DFT results

HSE06+D3 predicts that ScSbSe2S (Pm) has a volume per atom of 26 A^3/atom.
PBEsol+D3(BJ) predicts that the (10-10) surface of CaSb (P63/mmc) (4.1 Å film) (remark: doubtful) has a work function φ of 2.9 eV.
DFT-PBEsol predicts that a Li-for-Cu substitution in CuLaCaTe3 (No. 63) (sublattice concentration 1/6) has a calculated largest energy gap near the Fermi level of 0.710 eV and a calculated occupied-unoccupied gap of 0.710 eV.
HSEsol predicts that ZrP2O6F2 (No. 164) has a calculated E_gap of 6.0 eV.
HLE17 gives Pd4Mn (No. 87) (remark: not the ground state) a calculated E_gap of 0.0 eV.
DFT-PBEsol gives Pd3CuSr4 (No. 6) a N(E) within ~0.4 eV of EF of 0.613 states/eV per atom and an E_mix (ref. SrCu and SrPd, both R-3m) of -39.22 meV/atom.
DFT (r2SCAN) predicts that a Se-for-Br substitution in a sheet of scandium bromide (doped with 16.7% selenium) has an IP of 7.0 eV.
DFT (r2SCAN) gives V4Fe4Ir5 (I4/m) a N(E) within ~0.4 eV of EF of 0.921 states/eV per atom.